Relaxed structures from a DFT study of these cases:
- an O vacancy with added NH near the interface of amorphous Al2O3 on monolayer MoS2
- an O vacancy near the interface of amorphous Al2O3 on monolayer MoS2

They can include metastable forms and reference structures, such as a clean host or a free molecule. Learned potentials proposed many of the starting structures, and made any amorphous part.

A periodic cell (Al60H9Mo16NO93S32, charge +1, net moment 1 μB), relaxed in r2SCAN+rVV10:
211
Lattice="12.6898 0 0 0 10.9897 0 0 0 19.6064" pbc="T T T"
S 6.85 1.649 1.492
S 10.023 1.648 1.5
S 3.682 1.651 1.494
S 2.086 4.385 1.516
S 5.263 4.392 1.49
S 8.435 4.392 1.483
S 11.619 4.393 1.488
S 0.514 7.147 1.466
S 3.692 7.136 1.479
S 6.848 7.143 1.49
S 10.013 7.153 1.479
S 2.111 9.89 1.499
S 5.269 9.89 1.495
S 8.433 9.893 1.49
S 11.579 9.893 1.507
S 0.48 1.658 1.579
Mo 10.025 3.492 3.049
Mo 2.102 6.231 3.036
Mo 5.267 6.22 3.05
Mo 8.435 6.223 3.039
Mo 11.611 6.237 3.023
Mo 0.496 8.975 3.032
Mo 3.693 8.961 3.048
Mo 2.103 0.735 3.058
Mo 5.267 0.733 3.053
Mo 8.432 0.732 3.051
Mo 11.595 0.723 3.075
Mo 0.503 3.5 3.091
Mo 3.683 3.478 3.061
Mo 6.852 3.481 3.051
Mo 6.855 8.975 3.051
Mo 10.014 8.978 3.057
S 0.506 1.647 4.631
S 3.687 1.643 4.609
S 6.85 1.651 4.613
S 10.017 1.661 4.606
S 2.104 4.42 4.621
S 5.27 4.392 4.614
S 8.438 4.399 4.609
S 11.598 4.435 4.598
S 0.515 7.149 4.58
S 3.684 7.135 4.606
S 6.855 7.139 4.606
S 10.018 7.142 4.588
S 2.09 9.868 4.573
S 5.268 9.888 4.61
S 8.432 9.893 4.617
S 11.609 9.876 4.616
H 11.65 6.372 6.572
H 2.037 10.694 6.571
H 8.24 7.154 6.801
H 8.752 1.48 6.933
H 3.251 2.296 7.318
O 11.423 3.424 7.285
O 2.28 2.645 7.356
N 11.694 6.735 7.526
O 2.266 10.947 7.48
O 9.277 1.487 7.737
O 8.469 7.01 7.732
O 10.584 9.151 7.686
O 12.3 0.644 7.812
O 4.735 2.089 7.779
O 0.788 8.902 7.891
Al 11.016 1.907 7.97
O 6.756 4.583 8.015
O 4.015 4.871 8.014
O 1.126 5.288 8.072
Al 1.284 1.352 8.208
Al 10.147 7.589 8.239
Al 2.443 4.131 8.337
Al 0.834 7.123 8.304
O 2.749 7.573 8.318
Al 12.046 9.877 8.251
Al 5.373 3.627 8.397
Al 12.356 4.3 8.42
O 4.547 9.922 8.429
Al 2.532 9.4 8.476
Al 7.149 6.112 8.64
O 5.662 7.19 8.584
Al 5.177 0.646 8.684
Al 4.032 6.469 8.762
O 6.835 1.107 9.139
O 0.478 2.831 9.191
Al 8.58 1.431 9.426
Al 5.534 8.772 9.381
O 2.204 1.139 9.703
O 10.635 1.939 9.734
O 11.577 4.688 9.933
O 10.122 7.173 9.908
O 2.742 3.835 10.044
O 0.213 7.266 9.98
O 12.036 9.938 10.042
O 5.322 3.454 10.195
O 2.144 9.676 10.237
O 9.298 10.973 10.182
O 7.602 6.217 10.348
O 6.876 9.363 10.283
O 4.801 0.633 10.463
O 3.76 6.184 10.507
Al 1.705 2.572 10.613
O 8.009 2.563 10.683
Al 11.033 0.225 10.797
Al 11.725 2.999 10.775
Al 11.535 6.294 10.75
Al 3.097 0.19 10.934
Al 6.197 1.936 10.875
O 4.626 8.599 10.884
Al 0.566 8.805 10.906
Al 4.06 4.492 11.115
Al 8.201 10.077 11.175
O 12.396 1.247 11.377
Al 8.953 7.128 11.356
Al 3.431 7.558 11.637
O 0.561 3.329 11.796
Al 6.85 5.626 11.822
Al 5.602 9.943 11.784
O 9.186 8.809 11.878
O 7.006 0.183 12.026
O 2.544 1.699 12.09
Al 8.806 3.114 12.12
O 10.546 3.428 12.104
O 10.223 6.138 12.079
O 1.76 7.91 12.106
O 5.323 5.002 12.328
O 12.563 5.715 12.264
O 12.061 8.435 12.33
O 3.894 10.403 12.403
O 10.551 10.817 12.526
O 5.822 2.298 12.639
O 2.893 4.384 12.604
O 7.689 4.317 12.72
O 7.758 6.798 12.785
Al 0.68 1.622 12.855
Al 1.01 4.468 13.101
Al 10.934 4.898 13.112
Al 0.463 7.175 13.139
Al 10.579 9.121 13.111
O 8.761 1.79 13.246
O 6.188 9.011 13.203
O 4.008 7.138 13.313
Al 3.189 2.714 13.607
O 1.344 0.053 13.667
Al 10.282 1.067 13.723
Al 7.029 1.246 13.654
Al 6.063 3.828 13.72
Al 3.09 10.818 13.851
Al 3.402 5.597 14.015
O 11.972 1.566 14.087
O 1.458 2.876 14.115
O 1.578 5.891 14.135
Al 8.099 5.726 14.152
Al 4.901 8.384 14.194
O 12.18 4.359 14.319
O 9.627 4.794 14.338
O 4.307 3.893 14.496
O 9.441 8.632 14.515
O 3.689 1.286 14.644
O 12.105 7.156 14.666
O 6.829 2.617 14.85
O 6.537 5.257 14.84
Al 7.48 9.135 14.798
O 11.681 9.749 14.848
O 6.927 10.894 14.831
O 3.622 9.489 14.903
Al 0.222 10.973 15.03
O 9.772 0.444 15.243
Al 12.578 2.842 15.395
O 6.013 8.243 15.529
Al 0.038 5.656 15.686
O 3.655 5.895 15.811
O 8.445 6.563 15.769
Al 10.094 7.151 15.812
Al 12.537 8.388 15.969
Al 9.896 4.358 16.07
O 1.131 9.651 16.135
Al 10.014 9.818 16.059
O 0.504 1.29 16.222
O 10.797 2.832 16.252
Al 4.401 4.347 16.276
Al 4.067 1.436 16.397
O 10.995 5.695 16.419
O 0.665 4.127 16.486
Al 2.861 9.528 16.492
O 8.237 9.627 16.466
Al 7.001 2.754 16.617
Al 7.073 5.509 16.635
O 0.964 7.019 16.626
Al 7.051 0.022 16.677
Al 9.84 1.412 16.71
O 3.338 3.008 16.808
O 8.321 4.129 16.808
O 10.911 8.379 16.777
O 5.715 1.316 16.896
O 5.887 4.091 17.081
Al 2.638 6.626 17.109
O 3.002 0.193 17.186
O 8.146 1.442 17.166
Al 5.556 8.084 17.222
O 3.623 8.158 17.325
O 10.57 0.011 17.503
Al 1.962 3.818 17.618
Al 1.351 0.776 17.652
O 6.302 6.655 17.714
O 5.936 9.795 17.717
H 11.344 10.864 18.081
O 2.646 5.282 18.185
H 5.402 10.243 18.382
O 1.506 2.348 18.534
O 0.361 10.807 18.683
H 0.55 9.908 18.953
H 1.009 2.338 19.375

A periodic cell (Al60H9Mo16NO93S32, charge +4), relaxed in r2SCAN+rVV10:
211
Lattice="12.6898 0 0 0 10.9897 0 0 0 19.6064" pbc="T T T"
S 3.596 1.526 1.491
S 6.768 1.526 1.488
S 9.941 1.522 1.501
S 2.006 4.268 1.519
S 5.18 4.269 1.486
S 8.353 4.267 1.485
S 11.532 4.265 1.486
S 0.429 7.016 1.463
S 3.609 7.013 1.473
S 6.768 7.019 1.482
S 9.933 7.026 1.475
S 2.026 9.768 1.495
S 5.186 9.768 1.487
S 8.352 9.773 1.485
S 11.504 9.776 1.497
S 0.399 1.53 1.574
Mo 5.18 0.611 3.042
Mo 8.347 0.61 3.045
Mo 6.765 3.359 3.041
Mo 9.94 3.363 3.045
Mo 2.022 6.107 3.026
Mo 5.185 6.1 3.035
Mo 8.348 6.101 3.028
Mo 11.525 6.108 3.018
Mo 0.412 8.849 3.016
Mo 3.609 8.837 3.034
Mo 6.771 8.851 3.035
Mo 9.933 8.855 3.04
Mo 2.016 0.608 3.052
Mo 11.514 0.598 3.073
Mo 0.417 3.375 3.087
Mo 3.6 3.358 3.051
S 0.426 1.523 4.616
S 3.607 1.522 4.59
S 6.763 1.528 4.596
S 9.929 1.53 4.597
S 2.026 4.298 4.603
S 5.188 4.275 4.598
S 8.348 4.279 4.592
S 11.511 4.299 4.575
S 0.437 7.024 4.554
S 3.607 7.013 4.591
S 6.769 7.02 4.589
S 9.932 7.021 4.568
S 2.006 9.735 4.553
S 11.526 9.743 4.6
S 5.186 9.764 4.59
S 8.349 9.766 4.596
H 11.684 6.82 6.552
H 1.955 10.621 6.558
H 8.228 7.225 6.825
H 9.148 2.292 7.162
H 3.287 2.375 7.244
O 2.312 2.672 7.274
O 11.456 3.571 7.263
O 2.347 10.943 7.382
N 11.642 6.703 7.561
O 10.541 9.297 7.736
O 12.4 0.698 7.796
O 4.761 2.079 7.757
O 8.46 7.063 7.75
O 9.522 1.787 7.892
O 0.805 8.987 7.856
O 6.681 4.609 8.034
Al 1.405 1.355 8.133
O 3.869 4.816 8.097
Al 12.039 4.961 8.09
O 1.116 5.399 8.072
Al 11.361 2.122 8.196
Al 10.183 7.67 8.223
Al 12.063 9.958 8.223
Al 0.825 7.22 8.298
O 2.753 7.632 8.317
Al 5.274 3.657 8.386
Al 2.204 4.067 8.437
O 4.561 9.931 8.448
Al 2.588 9.443 8.457
Al 7.129 6.142 8.637
O 5.613 7.172 8.601
Al 5.196 0.648 8.685
Al 3.958 6.444 8.763
O 6.859 1.111 9.117
O 0.553 2.811 9.084
Al 8.561 1.486 9.379
Al 5.54 8.761 9.391
O 2.363 1.117 9.629
O 11.565 4.931 9.819
O 10.112 7.322 9.918
O 10.945 2.023 9.96
O 0.242 7.39 9.988
O 12.08 10.011 10.026
O 2.649 3.73 10.137
O 9.388 0.128 10.163
O 5.248 3.417 10.187
O 2.19 9.727 10.24
O 7.619 6.265 10.338
O 6.897 9.398 10.276
O 4.876 0.615 10.489
O 3.685 6.178 10.518
Al 1.556 2.388 10.609
O 8.021 2.629 10.649
Al 11.699 3.434 10.727
Al 11.192 0.37 10.813
Al 11.536 6.5 10.765
Al 6.222 1.948 10.878
O 4.66 8.596 10.915
Al 0.616 8.891 10.927
Al 3.171 0.219 10.971
Al 3.986 4.48 11.114
Al 8.256 10.177 11.093
Al 8.941 7.24 11.34
O 0.195 1 11.352
Al 3.447 7.558 11.655
O 0.47 3.298 11.781
Al 6.846 5.683 11.8
Al 5.653 9.982 11.764
O 9.19 8.924 11.875
O 7.063 0.23 12.01
O 2.601 1.703 12.118
Al 8.819 3.194 12.087
O 10.522 3.643 12.058
O 10.243 6.323 12.122
O 1.79 7.974 12.133
O 12.568 5.75 12.237
O 5.331 4.999 12.265
O 12.077 8.473 12.311
O 3.957 10.417 12.435
O 10.672 10.912 12.498
O 5.885 2.335 12.638
O 2.876 4.416 12.63
O 7.71 4.397 12.715
O 7.731 6.881 12.771
Al 0.796 1.562 12.934
Al 0.999 4.469 13.089
Al 10.939 5.041 13.132
Al 0.482 7.211 13.137
Al 10.596 9.191 13.07
O 8.824 1.867 13.222
O 6.223 9.056 13.221
O 4.038 7.143 13.335
Al 7.096 1.287 13.63
Al 3.222 2.745 13.606
Al 10.328 1.115 13.726
Al 6.089 3.872 13.7
O 1.425 0.049 13.785
Al 3.168 10.847 13.889
Al 3.376 5.626 14.043
O 12.021 1.592 14.071
O 1.482 2.895 14.109
Al 8.103 5.806 14.141
O 1.561 5.92 14.134
Al 4.918 8.407 14.207
O 12.184 4.393 14.305
O 9.641 4.907 14.351
O 4.342 3.931 14.487
O 9.46 8.709 14.492
O 3.745 1.333 14.659
O 12.096 7.183 14.66
O 6.881 2.657 14.845
O 6.551 5.304 14.831
Al 7.532 9.138 14.788
O 6.989 10.911 14.814
O 3.658 9.509 14.947
O 11.715 9.783 14.866
Al 0.261 10.988 15.097
O 9.784 0.477 15.227
Al 12.596 2.874 15.387
O 6.046 8.271 15.534
Al 0.062 5.683 15.676
O 3.638 5.9 15.846
O 8.441 6.664 15.754
Al 10.129 7.168 15.797
Al 12.55 8.405 15.979
Al 10.065 9.85 16.03
Al 9.93 4.393 16.061
O 10.812 2.861 16.222
O 1.129 9.684 16.237
O 0.512 1.332 16.252
Al 4.437 4.369 16.259
Al 4.082 1.479 16.414
O 11.021 5.722 16.432
O 0.69 4.155 16.473
Al 2.875 9.558 16.526
O 8.263 9.688 16.463
Al 7.041 2.81 16.622
Al 7.106 5.566 16.622
O 0.978 7.049 16.618
Al 7.064 0.074 16.681
Al 9.86 1.447 16.695
O 3.368 3.056 16.835
O 8.35 4.189 16.797
O 10.918 8.406 16.776
O 5.744 1.368 16.882
O 5.922 4.149 17.079
Al 2.637 6.651 17.145
O 3.024 0.235 17.209
O 8.171 1.487 17.168
Al 5.561 8.132 17.222
O 3.644 8.182 17.355
O 10.605 0.051 17.481
Al 1.973 3.858 17.622
Al 1.365 0.806 17.677
O 6.345 6.714 17.729
O 5.958 9.845 17.715
H 11.349 10.928 18.095
O 2.596 5.329 18.255
H 5.375 10.315 18.322
O 1.516 2.388 18.562
H 0.453 9.883 18.726
O 0.415 10.841 18.77
H 0.916 2.426 19.323

A periodic cell (Al60H9Mo16NO93S32), relaxed in r2SCAN+rVV10:
211
Lattice="12.6898 0 0 0 10.9897 0 0 0 19.6064" pbc="T T T"
S 3.61 1.661 1.497
S 6.774 1.66 1.49
S 9.948 1.658 1.494
S 2.012 4.395 1.517
S 5.187 4.402 1.491
S 8.359 4.404 1.481
S 11.545 4.402 1.482
S 3.618 7.147 1.482
S 0.442 7.155 1.463
S 6.773 7.153 1.49
S 9.939 7.163 1.474
S 2.043 9.898 1.501
S 5.195 9.9 1.495
S 8.358 9.902 1.486
S 11.508 9.904 1.499
S 0.409 1.671 1.571
Mo 8.358 0.742 3.046
Mo 6.778 3.491 3.05
Mo 9.951 3.502 3.043
Mo 2.028 6.24 3.036
Mo 8.362 6.234 3.036
Mo 11.537 6.245 3.018
Mo 0.422 8.985 3.026
Mo 2.028 0.746 3.057
Mo 5.193 0.743 3.054
Mo 11.523 0.734 3.068
Mo 0.427 3.509 3.088
Mo 3.607 3.488 3.062
Mo 5.193 6.23 3.051
Mo 3.62 8.971 3.051
Mo 6.782 8.985 3.05
Mo 9.942 8.989 3.05
S 0.43 1.658 4.629
S 3.612 1.652 4.611
S 6.778 1.661 4.612
S 9.942 1.672 4.599
S 2.026 4.426 4.624
S 5.196 4.401 4.616
S 8.365 4.409 4.606
S 11.521 4.444 4.593
S 3.609 7.143 4.609
S 6.782 7.15 4.605
S 0.439 7.159 4.575
S 9.948 7.154 4.585
S 2.011 9.879 4.571
S 5.196 9.899 4.612
S 8.362 9.903 4.613
S 11.536 9.887 4.612
H 11.673 6.589 6.582
H 1.93 10.648 6.609
H 8.24 7.169 6.813
H 8.879 1.64 6.952
H 3.219 2.291 7.322
O 11.459 3.432 7.263
O 2.256 2.619 7.368
O 2.26 10.916 7.479
N 11.636 6.532 7.597
O 8.463 6.995 7.739
O 10.525 9.179 7.704
O 12.326 0.625 7.817
O 9.367 1.557 7.774
O 4.744 2.049 7.789
O 0.756 8.895 7.885
Al 11.136 1.957 8.042
O 6.689 4.574 7.997
O 3.92 4.81 8.066
Al 12.052 4.782 8.147
O 1.122 5.311 8.08
Al 10.203 7.567 8.208
Al 12 9.865 8.246
Al 1.3 1.328 8.257
Al 0.77 7.12 8.297
O 2.738 7.577 8.319
Al 5.305 3.615 8.4
Al 2.293 4.072 8.428
O 4.559 9.91 8.435
Al 2.506 9.379 8.48
Al 7.128 6.095 8.617
O 5.624 7.151 8.585
Al 5.195 0.62 8.7
Al 3.976 6.427 8.761
O 6.861 1.088 9.145
O 0.512 2.749 9.25
Al 8.605 1.424 9.413
Al 5.525 8.739 9.376
O 2.322 1.101 9.698
O 10.722 1.924 9.791
O 11.595 4.726 9.873
O 10.127 7.177 9.902
O 0.224 7.277 10.003
O 12.038 9.924 10.04
O 2.725 3.787 10.114
O 5.319 3.423 10.201
O 9.339 10.988 10.179
O 7.606 6.193 10.322
O 6.882 9.348 10.26
O 2.154 9.65 10.253
O 4.864 0.568 10.504
O 3.741 6.169 10.523
Al 1.704 2.477 10.64
O 8.044 2.571 10.661
Al 11.833 3.084 10.665
Al 11.54 6.305 10.737
Al 11.104 0.263 10.795
Al 3.139 0.144 10.949
Al 6.236 1.931 10.866
O 4.642 8.584 10.895
Al 0.569 8.813 10.909
Al 4.054 4.472 11.12
Al 8.221 10.075 11.121
Al 8.962 7.115 11.32
O 12.557 1.154 11.387
Al 3.432 7.555 11.64
O 0.583 3.306 11.827
Al 6.865 5.607 11.8
O 9.182 8.804 11.846
Al 5.632 9.952 11.759
O 7.06 0.175 12.015
O 10.61 3.439 12.049
O 2.59 1.669 12.13
Al 8.87 3.117 12.084
O 10.239 6.147 12.083
O 1.767 7.914 12.133
O 5.345 4.981 12.32
O 12.579 5.708 12.268
O 12.066 8.435 12.343
O 3.918 10.364 12.428
O 10.594 10.819 12.519
O 5.874 2.285 12.634
O 2.91 4.389 12.639
O 7.73 4.309 12.696
O 7.771 6.788 12.757
Al 0.717 1.602 12.881
Al 10.554 9.111 13.039
Al 1.035 4.459 13.104
Al 10.973 4.883 13.085
Al 0.464 7.176 13.143
O 8.816 1.803 13.227
O 6.222 9.02 13.19
O 4.025 7.137 13.322
Al 7.087 1.244 13.633
Al 3.216 2.709 13.621
O 1.384 0.043 13.724
Al 10.323 1.062 13.718
Al 6.103 3.816 13.706
Al 3.126 10.822 13.868
Al 3.416 5.599 14.024
O 12.008 1.558 14.106
O 1.491 2.868 14.142
Al 8.144 5.712 14.113
O 1.584 5.891 14.156
Al 4.928 8.398 14.174
O 12.209 4.352 14.322
O 9.667 4.769 14.317
O 4.353 3.881 14.499
O 9.48 8.649 14.483
O 3.73 1.286 14.663
O 12.111 7.161 14.684
O 6.881 2.612 14.841
O 6.585 5.249 14.822
Al 7.512 9.138 14.77
O 6.965 10.899 14.818
O 3.661 9.494 14.926
O 11.724 9.765 14.928
Al 0.26 10.981 15.073
O 9.796 0.445 15.236
Al 12.618 2.844 15.401
O 6.046 8.242 15.509
Al 0.081 5.654 15.678
O 8.504 6.558 15.726
O 3.678 5.877 15.822
Al 10.162 7.136 15.773
Al 12.564 8.397 15.995
Al 10.057 9.81 16.041
Al 9.94 4.35 16.05
O 1.172 9.655 16.203
O 0.544 1.302 16.251
O 10.836 2.826 16.258
Al 4.45 4.337 16.265
Al 4.106 1.437 16.41
O 11.037 5.678 16.414
O 8.272 9.622 16.445
O 0.706 4.129 16.493
Al 2.907 9.528 16.514
Al 7.046 2.754 16.605
Al 7.128 5.511 16.605
O 0.997 7.022 16.63
Al 7.094 0.021 16.66
Al 9.875 1.408 16.703
O 3.384 3.012 16.828
O 8.367 4.128 16.797
O 10.925 8.36 16.788
O 5.758 1.315 16.895
O 5.936 4.093 17.071
Al 2.669 6.622 17.119
O 3.048 0.196 17.214
O 8.183 1.441 17.165
Al 5.603 8.08 17.203
O 3.669 8.148 17.332
O 10.596 0.008 17.504
Al 2 3.821 17.627
Al 1.391 0.773 17.672
O 6.364 6.656 17.69
O 5.978 9.79 17.706
H 11.373 10.877 18.08
O 2.661 5.29 18.211
H 5.44 10.238 18.369
O 1.549 2.35 18.553
O 0.387 10.827 18.718
H 0.536 9.901 18.914
H 1.023 2.351 19.374

A periodic cell (Al60H9Mo16NO93S32), relaxed in r2SCAN+rVV10:
211
Lattice="12.6898 0 0 0 10.9897 0 0 0 19.6064" pbc="T T T"
S 3.559 1.675 1.49
S 6.722 1.674 1.484
S 9.894 1.673 1.49
S 1.958 4.409 1.51
S 5.134 4.416 1.484
S 8.306 4.418 1.476
S 11.491 4.415 1.477
S 0.388 7.168 1.454
S 3.566 7.16 1.474
S 6.72 7.167 1.484
S 9.885 7.177 1.469
S 1.993 9.912 1.494
S 5.143 9.914 1.488
S 8.305 9.918 1.482
S 11.454 9.921 1.491
S 0.354 1.687 1.564
Mo 1.974 0.761 3.049
Mo 5.141 0.757 3.047
Mo 8.304 0.757 3.043
Mo 6.723 3.505 3.044
Mo 9.897 3.515 3.038
Mo 5.14 6.244 3.044
Mo 8.308 6.248 3.031
Mo 1.975 6.253 3.028
Mo 11.483 6.259 3.011
Mo 0.369 9 3.016
Mo 3.568 8.984 3.043
Mo 6.729 8.999 3.045
Mo 9.889 9.004 3.044
Mo 11.468 0.75 3.064
Mo 0.373 3.524 3.082
Mo 3.554 3.502 3.055
S 0.378 1.673 4.623
S 3.559 1.666 4.603
S 6.724 1.675 4.607
S 9.886 1.685 4.599
S 1.974 4.441 4.617
S 5.141 4.415 4.61
S 8.311 4.423 4.6
S 11.467 4.459 4.589
S 0.388 7.175 4.563
S 3.555 7.157 4.602
S 6.729 7.164 4.6
S 9.895 7.168 4.579
S 1.956 9.893 4.559
S 5.143 9.913 4.606
S 8.309 9.917 4.609
S 11.484 9.902 4.604
H 11.671 6.715 6.565
H 1.95 10.627 6.586
H 8.23 7.153 6.807
H 9.039 1.985 7.066
H 3.226 2.325 7.306
O 11.435 3.468 7.298
O 2.256 2.632 7.354
O 2.3 10.908 7.444
N 11.626 6.603 7.575
O 8.446 7 7.737
O 10.514 9.217 7.676
O 12.366 0.637 7.829
O 4.732 2.043 7.78
O 9.451 1.645 7.866
O 0.768 8.917 7.866
O 6.657 4.569 8.008
O 3.868 4.785 8.114
Al 12.025 4.864 8.096
O 1.101 5.333 8.083
Al 1.354 1.312 8.227
Al 11.249 2.006 8.158
Al 10.18 7.615 8.2
Al 12.002 9.876 8.225
Al 0.784 7.149 8.296
O 2.734 7.578 8.315
Al 5.267 3.61 8.407
O 4.553 9.895 8.444
Al 2.216 4.044 8.485
Al 2.53 9.384 8.471
Al 7.112 6.091 8.617
O 5.605 7.139 8.595
Al 5.164 0.615 8.701
Al 3.953 6.413 8.774
O 6.836 1.073 9.13
O 0.522 2.766 9.22
Al 8.551 1.403 9.402
Al 5.533 8.73 9.384
O 2.376 1.097 9.666
O 11.578 4.839 9.833
O 10.89 1.929 9.924
O 10.107 7.236 9.899
O 0.24 7.314 10
O 12.026 9.902 10.012
O 9.374 0.046 10.176
O 5.28 3.398 10.204
O 2.654 3.748 10.171
O 2.176 9.647 10.244
O 7.604 6.197 10.319
O 6.902 9.348 10.253
O 4.87 0.548 10.515
O 3.707 6.162 10.534
O 8.033 2.574 10.643
Al 1.633 2.378 10.658
Al 11.802 3.284 10.661
Al 11.534 6.406 10.745
Al 11.23 0.291 10.816
Al 6.215 1.927 10.871
O 4.666 8.567 10.909
Al 0.587 8.851 10.907
Al 3.14 0.138 10.96
Al 4.011 4.452 11.121
Al 8.245 10.107 11.097
Al 8.941 7.152 11.321
O 0.17 0.916 11.396
Al 3.433 7.557 11.648
O 0.507 3.246 11.839
Al 6.849 5.614 11.793
Al 5.646 9.95 11.763
O 9.178 8.839 11.856
O 7.071 0.182 12.008
O 10.576 3.537 12.021
Al 8.858 3.13 12.066
O 10.247 6.228 12.097
O 1.772 7.934 12.143
O 2.625 1.666 12.152
O 5.33 4.972 12.305
O 12.58 5.707 12.251
O 12.064 8.428 12.323
O 3.925 10.348 12.438
O 10.652 10.841 12.508
O 5.882 2.286 12.638
O 7.723 4.321 12.689
O 2.887 4.388 12.651
O 7.752 6.803 12.748
Al 0.767 1.543 12.919
Al 10.563 9.124 13.029
Al 1.017 4.437 13.096
Al 10.961 4.943 13.091
Al 0.47 7.177 13.136
O 8.838 1.816 13.213
O 6.227 9.027 13.203
O 4.023 7.136 13.332
Al 7.1 1.254 13.631
Al 3.224 2.711 13.627
Al 10.335 1.062 13.718
Al 6.102 3.824 13.702
O 1.43 0.036 13.807
Al 3.167 10.828 13.89
Al 3.399 5.6 14.028
O 12.019 1.556 14.094
O 1.493 2.862 14.144
Al 8.129 5.737 14.112
O 1.568 5.886 14.154
Al 4.931 8.396 14.182
O 12.198 4.355 14.31
O 9.658 4.809 14.315
O 4.354 3.891 14.497
O 9.488 8.66 14.478
O 3.761 1.3 14.675
O 12.108 7.163 14.674
O 6.896 2.625 14.836
O 6.577 5.261 14.819
Al 7.511 9.147 14.769
O 6.971 10.912 14.817
O 11.735 9.764 14.931
O 3.676 9.497 14.95
Al 0.275 10.967 15.115
O 9.797 0.443 15.228
Al 12.615 2.845 15.391
O 6.05 8.245 15.516
Al 0.083 5.655 15.666
O 8.49 6.582 15.725
O 3.664 5.878 15.826
Al 10.157 7.14 15.766
Al 9.937 4.359 16.041
Al 12.562 8.391 16
Al 10.058 9.81 16.038
O 10.829 2.83 16.237
O 1.165 9.65 16.245
O 0.53 1.311 16.268
Al 4.45 4.344 16.262
Al 4.111 1.447 16.425
O 11.036 5.683 16.407
O 8.273 9.63 16.444
O 0.703 4.13 16.483
Al 2.907 9.536 16.532
Al 7.051 2.764 16.602
Al 7.125 5.522 16.604
O 0.993 7.019 16.625
Al 7.096 0.029 16.66
Al 9.877 1.411 16.694
O 3.384 3.023 16.833
O 8.367 4.143 16.792
O 10.921 8.359 16.786
O 5.765 1.326 16.9
O 5.937 4.101 17.066
Al 2.664 6.628 17.126
O 3.042 0.21 17.223
O 8.188 1.45 17.159
Al 5.602 8.086 17.208
O 3.667 8.15 17.344
O 10.6 0.013 17.495
Al 1.994 3.831 17.625
Al 1.386 0.787 17.688
O 6.357 6.66 17.695
O 5.977 9.798 17.706
H 11.373 10.888 18.078
O 2.646 5.299 18.22
H 5.454 10.241 18.385
O 1.544 2.366 18.561
O 0.371 10.847 18.73
H 0.514 9.917 18.911
H 1.007 2.376 19.375
